DFT results

an O vacancy with 2 N in place of 2 O beside it near the interface of amorphous SiO2 on amorphous InGaZnO4 (0.8 Å into the amorphous InGaZnO4 from interface 1) was studied in TASK (remark: one site in one model; a metastable level in HSE06; includes a wider rearrangement of the stack; the same calculation in HSE06 missed its lab check), where its transition level above valence band of amorphous InGaZnO4 (+1/0) equals 0.44 eV.